r²SCAN gives a Ga atom (bonded to 5 O; 3.79 Å from the defect) at an O vacancy with one H 4.0 Å away (charge -1; as H on metal; the missing O was bonded to 2 Ga and 2 Zn; the metals nearest to the vacant site are Ga at 1.3 Å, Zn at 1.8 Å, Zn at 2.1 Å, Zn at 3.2 Å and Zn at 3.4 Å) in amorphous Ga-Zn-O with Ga:Zn = 1:1 (remark: such values missed their lab check; a learned potential made the glass; metals trap two of the electrons) a ⁷¹Ga NMR quadrupolar coupling parameter C_Q of 21.0 MHz and an EFG asymmetry parameter η of 0.16. r²SCAN predicts that an As-for-N substitution neighboring a F-for-N substitution in GaN (total magnetic moment 0 μB for q = +2 and 1 μB for q = +1, metastable configuration at q = +2) (remark: one charge is never the lowest (negative U); this method missed its lab check) has a charge-state transition level (+2/+1) referenced to the VBM of 1.82 eV and a charge-state transition level (+2/+1) under the CBM of 0.54 eV. DD-PBE0 on HSE06 geometries gives Mg on Zr's site next to Si on Zr's site in monoclinic ZrO2 in P21/c (charge -1, spin 1/2, about C1 symmetry, nucleus: Zr with 7 O at 2.04 to 2.30 Å, 2.15 Å from the atom with the most spin) (remark: this charge is never the stable one; the isotropic part lacks core polarization) a b(⁹¹Zr) (axial hf coupling, A∥ = a + 2b) of -0.59 MHz. r2SCAN+rVV10//rev-vdW-DF2 predicts that a HF adsorbate on Si-terminated Mo<sub>3</sub>Si(110) bearing 8.9 F atoms nm⁻² (periodic surface cell of 1.35 square nanometres) (remark: the same calculation in rev-vdW-DF2 missed its lab check on clean surfaces; the surface itself rearranges; it binds differently on the clean surface) has a change in adsorption energy relative to the clean surface (positive = weaker binding) of -0.75 eV. r2SCAN+rVV10 gives the reaction H2S(g) → SH* + H* (dissociative adsorption; SH goes to the Ga atom and H to the P atom) at two bonded surface atoms (bare Ga and bare P) on clean GaP(110) surface (computational cell spanning 1.25 nm^2) (remark: its k-points omit Γ, so the gap may be too wide) a vacuum-aligned highest occupied eigenvalue of the initial slab of -5.79 eV and a lowest unoccupied orbital energy of the unreacted slab on the vacuum scale of -3.92 eV. LDA on r2SCAN+rVV10 geometries gives a shorted capacitor of polar (Pca21) ZrO2 (001) between Mo(110) electrodes (8 cation planes thick, bcc Mo strained to fit the film, abrupt single-domain model, polarization counted from cubic fluorite, with 1/2 O added and 1/2 H added for each outermost cation at its top interface, polarized away from the top interface) (remark: the same calculation in HSE06 missed its lab check) an n-type Schottky barrier with polarisation pointing away from the interface of 0.98 eV, a φ<sub>Bn</sub> at the interface where P points from the film into the electrode of 1.11 eV, a p-type Schottky barrier with polarisation pointing away from the interface of 2.82 eV and a p-type Schottky barrier with polarisation pointing towards the interface of 2.69 eV. r2SCAN+rVV10 predicts that a surface Mg atom (bonded to 5 O, and to N of the adsorbate; 0.1 Å above the adsorbate-free surface's top heavy atom; one of 2 alike) beside intact adsorbed SiMe2(NMe2)2 on clean MgO(100) (adsorbed at a surface density of 0.71 × 10¹⁴ per cm²) has a distance from Mg to its nearest bonded O neighbour of 2.12 angstrom, a max. Mg-O bond distance of 2.21 angstrom and a bond length between surface Mg and adsorbate N of 2.45 angstrom. r2SCAN+rVV10 predicts that Ta at the Rh(111)/bilayer graphene coincidence interface (area per solute 0.81 nm², commensurate at 13:16 surface cells, twist angle of 13.9°, in-plane strains of -1.6% and -1.6% in the graphene) (remark: not checked against measurements; an idealized interface, with no sites tried inside the graphene) has an E<sub>seg</sub>,min (from a bulk Rh substitutional site, negative if bound) of -0.48 eV. rev-vdW-DF2 gives the band of the antisymmetric Mo-O stretch of O bonded to Mo and Y (2 modes per cell) at the reacting site after the step O-H* + MoO2Cl2 → O-MoO2Cl* + HCl on hydroxylated bixbyite Y2O3(111), with 3.1 bridging OH per nm² (1.9 nm² cell) (remark: not checked against measurements; the product may have lower forms) an I<sub>IR</sub> per cell (E ⊥ surface) of 6.6 km/mol. G0W0@ωB97X-D3(BJ)//ωB97X-D3(BJ) gives gaseous AlMe(tBu) (name: (tert-butyl)(methyl)aluminium) (remark: not checked against measurements) a vertical ionization energy from occupied level 1 (counted from the HOMO, degenerate levels as one) of 7.1 eV, a vertical ionization energy from occupied level 2 (counted from the HOMO, degenerate levels as one) of 8.9 eV, a vertical ionization energy from occupied level 3 (counted from the HOMO, degenerate levels as one) of 9.4 eV, a vertical ionization energy from occupied level 4 (counted from the HOMO, degenerate levels as one) of 11.7 eV, a vertical ionization energy from occupied level 5 (counted from the HOMO, degenerate levels as one) of 11.7 eV and a vertical ionization energy from occupied level 6 (counted from the HOMO, degenerate levels as one) of 12.3 eV. HSE06 gives a N-for-O substitution in α-Al<sub>2</sub>O<sub>3</sub> in R-3c (total magnetic moment 1 μB for q = 0 and 0 μB for q = -1) a mass-weighted atomic displacement between the relaxed 0 and -1 charge states of 1.45 amu^½ Å and a largest single-atom relaxation between charge states 0 and -1 of 0.12 angstrom. r2SCAN+rVV10 gives the reaction Si-O-H* + SiH3(NiPr2) → Si-O-SiH3* + HNiPr2 (next cycle's ligand exchange; following O-H* + SiCl4 → O-SiCl3* + HCl and then O-SiCl3* + H2O → O-SiCl2(OH)* + HCl and then O-SiCl2(OH)* + H2O → O-SiCl(OH)2* + HCl and then O-SiCl(OH)2* + H2O → O-Si(OH)3* + HCl; the grafted Si is bonded to one O of the surface) on α-cristobalite SiO2(101) with 4.9 single silanols per nm² (1.63 nm² cell) (remark: the saddle covers only part of the step) a zero-point energy correction to the activation barrier from the adsorbed state of 0.07 eV and a ZPE correction to the TS energy (relative to separated reactants) of 0.06 eV. HSE06 on r2SCAN+rVV10 geometries gives wurtzite AlN with Be on 8.33% of the cation sites and Zr on 8.33% of the cation sites (stress-free, one quasi-random Al40Be4Zr4N48 cell, lowest unconstrained path found for polarization reversal in 48 formula units) a theoretical band gap (at the transition state) of 3.54 eV. r2SCAN+rVV10 predicts that one Ta atom adsorbed on the Au(111) slab with an applied equibiaxial tensile strain of 1.5% has a hcp versus fcc hollow energy difference, hcp minus fcc of -0.042 eV. rev-vdW-DF2 with spin-orbit coupling predicts that a stack of 6 MoS<sub>2</sub> monolayers in AbA CaC AbA BcB AbA BcB order (registry given bottom first, anions in caps) (remark: not checked against measurements) has a theoretical band gap of 0.87 eV. HSE06 gives near-interfacial O_i defect in an a-HfO<sub>2</sub>/a-SiO<sub>2</sub> stack (d = 1.0 Å from interface 2 (a-HfO<sub>2</sub> side), Hf_2O_1 neighbour shell at q = +2, Hf_2Si_1 at q = -2) (remark: one site in one model; this method missed its lab check) an isotropic hyperfine coupling constant A<sub>iso</sub> of the 17O nucleus with the most spin density, charge state +1 of -61.4 MHz. r2SCAN ΔSCF on r2SCAN+rVV10 geometries gives a C atom (bonded to 3 H and C) of intact adsorbed EtSH on hydroxylated wurtzite ZnO(0001), with 5.6 bridging OH per nm² (coverage 0.92 per nm²) (remark: its lab check passed, but had no case like this; the slab has an unscreened polarization field; the slab's own field lowers the top's lines by roughly 0.2 eV against the substrate's; at best metastable, as a reacted form is lower; a bond of the surface opens) an E<sub>B</sub>(C 1s) (adsorbate-free surface E<sub>vac</sub> = 0, calibrated to one experimental line) of 288.94 eV. G0W0@ωB97X-D3(BJ)//ωB97X-D3(BJ) predicts that gaseous BH2(PH3) (name: dihydrido(phosphine)boron) (remark: not checked against measurements) has a vertical ionization energy from occupied level 7 (counted from the HOMO, degenerate levels as one) of 16.3 eV, a vertical ionization energy from occupied level 8 (counted from the HOMO, degenerate levels as one) of 16.9 eV and a vertical ionization energy from occupied level 9 (counted from the HOMO, degenerate levels as one) of 22.5 eV. G0W0@ωB97X-D3(BJ)//ωB97X-D3(BJ) gives gaseous AlCp (name: (cyclopentadienyl)aluminium) a vertical ionization energy from occupied level 1 (counted from the HOMO, degenerate levels as one) of 8.1 eV. r2SCAN with semicore states predicts that a Ga atom (bonded to 4 O at 1.83 to 1.88 Å) (the higher in coupling of 2 such) in amorphous multicomponent oxide with In, Ga and Zn cations in a mole ratio of 1:2:1 (pristine structure from quench run 6) (remark: such values missed their lab check; a learned potential made the glass) has a ⁷¹Ga NMR quadrupolar coupling parameter C_Q of 11.2 MHz. binary-encounter-Bethe (BEB) theory on G0W0 levels//ωB97X-D3(BJ) predicts that gaseous BH2(SiH3) (name: (silyl)borane) (remark: this method missed its lab check) has a peak electron-impact total ionization cross section (TICS) of 7.61 Å². HSE06 on r2SCAN geometries predicts that Ge_N-doped cubic BN (F-43m) at 1.56% N-site occupancy (1.3×10^21 cm^-3) (neutral impurities periodically arranged on sites of 3m symmetry, undoped crystal's r2SCAN cell dimensions, no spin-orbit interaction) (remark: not checked against measurements; another form is close in energy, and other methods may prefer it; one dopant per cell can't show mixed charge states) has a number of free carriers each dopant contributes to the host bands of 0.00. r2SCAN+rVV10 predicts that Nb at the Mo(110)/bilayer graphene coincidence interface (area per solute 1.12 nm², commensurate at 16:22 surface cells, twist angle of 6.2°, in-plane strains of -0.1% and -2.6% in the graphene) (remark: not checked against measurements; an idealized interface, with no sites tried inside the graphene) has a fracture-surface segregation energy of a solute in Mo, from a bulk substitutional site to the Mo fracture surface, negative if bound of -0.24 eV. rev-vdW-DF2 gives the band of the wag of CH2 bonded to C and Ru (the lower in wavenumber of 2 such; one mode per cell) at the reacting site after the step Ru(dmbd)(CO)3 → Ru(dmbd)(CO)2* + CO (dmbd = 2,3-dimethylbutadiene) on β-Si<sub>3</sub>N<sub>4</sub>(0001) (NH<sub>2</sub>: 6.0 nm⁻², NH: 6.0 nm⁻²) (slab model with a cell area of 1.5 nm²) (remark: such values missed their lab check in r2SCAN+rVV10; the product may have lower forms) a harmonic frequency of 874 1/cm.